DFT results

Task: estimate the DFT (r2SCAN) result for Ge(TeO₃)₂ in P2₁/c, No. 14.
Answer: bulk over shear modulus 1.52, longitudinal sound speed 3.77 km/s, transverse sound speed 2.23 km/s, mean sound speed 2.47 km/s, Debye temperature 296 K and minimum lattice thermal conductivity 0.74 W/(m K)

Q: What does DFT (r2SCAN) give for CaMgB14 in Imma?
A: The bulk over shear modulus is 0.90, the longitudinal sound speed is 13.1 km/s, the transverse sound speed is 8.75 km/s, the mean sound speed is 9.56 km/s, the Debye temperature is 1415 K and the minimum lattice thermal conductivity is 4.2 W/(m K).